We ran r2SCAN+rVV10 on fluorinated monoclinic HfO$_{2}$(001) carrying 7.6 μ-F per nm², after 3.8 HF per nm² have adsorbed (1.05 nm² cell) (remark: the starting surface has a lower form) and found that its broken back-bond count per simulation cell is 0.0.

When (2×1)-reconstructed Si(100) carrying one H on every dimer atom and 3.4 adsorbed HF/nm² (1.18 nm² cell) is calculated with r2SCAN+rVV10 (remark: a rebuilt layer, which a real surface needn't reach), the broken back-bond count per simulation cell is 4.

When α-cristobalite SiO$_{2}$(101) precovered with 4.9 F/nm², with a further 3.7 HF/nm² adsorbed (1.63 nm² cell) is calculated with r2SCAN+rVV10 (remark: a rebuilt layer, which a real surface needn't reach), the broken back-bond count per simulation cell is 6.

We ran r2SCAN+rVV10 on S-adsorbed Al(111) (θ = 4.8 S/nm², initially adsorbate-free surface) (0.83 nm² cell) and found that its broken back-bond count per simulation cell is 0.0.

We ran r2SCAN+rVV10 on Br-substituted, OH-terminated amorphous InGaZnO$_{4}$ (rearranged, 0.9 OH nm⁻² replaced) (1.16 nm² cell) (remark: one patch of a glass that a learned potential made) and found that its broken back-bond count per simulation cell is 0.0.

We ran r2SCAN+rVV10 on Al$_{2}$O$_{3}$ (amorphous, initially bare) after HCl adsorption to a surface coverage of 0.9 per square nanometer (1.11 nm² cell) (remark: a rebuilt layer, which a real surface needn't reach; one patch of a glass that a learned potential made) and found that its broken back-bond count per simulation cell is 1.

When β-Si3N4(0001) with 6.0 NH2 and 6.0 NH per nm², after replacing 6.0 NH2 per nm² by Cl (1.50 nm² cell) is calculated with r2SCAN+rVV10, the broken back-bond count per simulation cell is 0.0.

When initially bare Cu(110), after adsorbing 8.4 N per nm² (0.72 nm² cell) is calculated with r2SCAN+rVV10 (remark: a rebuilt layer, which a real surface needn't reach), the broken back-bond count per simulation cell is 21.

When a rearranged form of bare β-Ga2O3(010), after replacing 7.3 O per nm² by S (1.37 nm² cell) is calculated with r2SCAN+rVV10 (remark: a rebuilt layer, which a real surface needn't reach), the broken back-bond count per simulation cell is 3.

When initially bare AlN(10-10), after replacing 2.2 N per nm² by 3 Cl each (0.93 nm² cell) is calculated with r2SCAN+rVV10, the broken back-bond count per simulation cell is 0.0.

When H-adsorbed Ir(111) (θ = 23.6 H/nm², initially adsorbate-free surface) (0.76 nm² cell) is calculated with r2SCAN+rVV10, the broken back-bond count per simulation cell is 0.0.

When fluorinated bixbyite In$_{2}$O$_{3}$(111) (3.4 bridging F/nm²) after adsorption of 3.4 HF/nm² (1.78 nm² cell) is calculated with r2SCAN+rVV10 (remark: a rebuilt layer, which a real surface needn't reach), the broken back-bond count per simulation cell is 6.